Computed values

trigonal MoTaCN in P3m1, No. 156, Sb replacing Ta (Sb_Ta) (site 3 of 3), 11.1% Sb / DFT-r2SCAN / cell parameter a: 2.942 angstrom / unit cell dimension c: 17.45 angstrom / mean distance between the dopant and its 6 nearest neighbours: 2.488 angstrom / ΔV/V (per-atom volumes): 1.974 %